r²SCAN+rVV10 predicts that a Cl atom (bonded to Sn, and to Hf of the surface) of intact adsorbed SnCl4 on a-HfO2 functionalized with OH at 6.7 groups/nm² (surface coverage 0.84 nm⁻²) (remark: one small patch, and a learned potential made the glass) has a Cl–Sn bond length of 2.49 Å, an interatomic distance of the Cl-Hf bond (adsorbate to substrate) of 2.77 Å and a height relative to the topmost heavy atom of the surface before adsorption of -0.5 Å.
rev-vdW-DF2//r²SCAN+rVV10 predicts that Si2H6 adsorbed on fluorinated bixbyite Y2O3(111), with 3.1 bridging F per nm² (coverage 0.52 per nm², intact) (remark: not checked against measurements) has an E_ad (negative values indicate attraction to the surface) of -0.49 eV.
r²SCAN gives an O atom (bonded to 2 Ga and 1 Zn; 2.82 Å from the defect) at an O vacancy holding two H (charge 0; as two H on metals; the missing O was bonded to 1 In, 1 Ga and 1 Zn; nearest metals Zn at 1.8 Å, Ga at 2.1 Å, In at 2.6 Å, Ga at 3.1 Å and Ga at 3.2 Å) in amorphous mixed oxide of indium, gallium and zinc in the atomic proportions 1:2:1 (remark: not checked against measurements; a learned potential made the glass; with the core hole its sign may differ) an O 1s binding energy shift in the initial-state approximation, relative to the O mean in the pristine film of 0.15 eV and an initial-state O 1s core-level binding energy shift relative to the same atom in the defect-free structure of 0.01 eV.
PBEsol ΔSCF on r²SCAN geometries gives Ag on the Hf site (Ag_Hf) in HfZrO4 (Pc, No. 7) (polar orthorhombic phase, Hf and Zr in alternate (001) planes, charge -1, atom: Ag with 6 O at 2.02 to 2.58 Å, part of the defect) (remark: such values missed their lab check, which had only other elements; less sure, as charge may have moved towards the hole) an Ag 3d binding energy minus that of silver substituting for hafnium in charge state -3 of 2.92 eV.